Calculated properties

| formula | space group | system | method | remark | result |
|---|---|---|---|---|---|
| ScLuLa4O9 | Cm | N substitutional on O (site 1 of 9), substituted fraction x = 1/18 | MACE-MPA-0 (machine-learned potential) | - | substitution energy 4.81 eV |
| SrAg4 | I4/mmm | neutral Ag vacancy (8-fold site), 25-atom cell, Ag-rich | PET-OMAD-S (machine-learned potential) | - | formation energy E_f 0.52 eV |
| AlFeLa2O6 | R-3 | neutral interstitial H, 40 atoms per supercell, pure elements as reference | r²SCAN | not the ground state | formation energy E_f 1.36 eV |
| Bi4Sb2SeTe8 | P3m1 | neutral antisite Bi on the Sb sublattice (site 2 of 2), 45 atoms/cell | HSE06+D3(BJ) | - | theoretical max. energy gap near EF 0.649 eV; theoretical energy gap between occupied and unoccupied states 0.649 eV |
| beta-Ge3N4 | - | Au substitutional on Ge, substituted fraction x = 1/18 | LDA | doubtful: it includes the strain energy of another functional's geometry | substitution energy 6.95 eV |
| Cr3Rh4 | C2/m | - | r²SCAN | - | density of electronic states g(E) within roughly 0.2 eV on either side of the Fermi level 1.087 states/eV per atom |
| Zr3Mg | P4/mmm | neutral antisite Mg on the Zr sublattice (next to 12 Zr), 36 atoms/cell | mBEEF | - | density of electronic states g(E) within roughly 0.4 eV on either side of the Fermi level 0.996 states/eV per atom |
| AlGaN2 | Pna2_1 | - | HSE06 | - | theoretical minimum direct band gap 4.411 eV |
| SnAs | R3m | nanosheet, 2-layer | PBEsol+D3 | - | ionization potential 4.86 eV |
| Cu8YMg3 | Cm | Ni substitutional on Cu (site 1 of 4), substituted fraction x = 1/24 | BEEF-vdW | doubtful: it includes the strain energy of another functional's geometry | substitution energy -0.25 eV |
| V3Nb4C2N5 | Imm2 | - | GGA-PBEsol | - | density of electronic states g(E) within roughly 0.4 eV on either side of the Fermi level 0.592 states/eV per atom; spin polarisation near the Fermi level 8.11 %; largest local magnetic moment (spin contribution) 0.702 μ_B |
| AlMgB4 | P6/mmm | Tl substitutional on Al, substituted fraction x = 1/4 | r²SCAN | - | density of electronic states g(E) within roughly 0.4 eV on either side of the Fermi level 0.129 states/eV per atom |
| HgCaBr2 | R-3m | (11-20) surface, 6.2 Å slab | r²SCAN | - | specific surface energy 0.27 J/m2 |
| LaSc2In3 | P4/mmm | - | MACE-MPA-0 (machine-learned potential) | - | bulk modulus 58 GPa |
| SnAuPd3Sr2Ge3 | Cm | - | PET-OMAD-S (machine-learned potential) | - | bulk modulus 86 GPa |
| HfTaNb | I4mm | (100) surface, 5.0 Å film | r²SCAN | - | mean distance to the closest neighbouring atom 2.762 Å; geometric slab thickness excluding atomic radii 3.239 Å; closest atom–atom distance 2.695 Å |